Calculated properties

A Cu$_{Ti}$ center in rutile TiO$_2$ (charge state +2, total spin 5/2, approximate point group C1) was studied in HSE06 (remark: a lower, rearranged state exists), where its total spin-up minus spin-down population of the Cu atoms equals 1.10 electrons, its total spin-up minus spin-down population of the O atoms equals 4.03 electrons and its total spin-up minus spin-down population of the Ti atoms equals -0.13 electrons.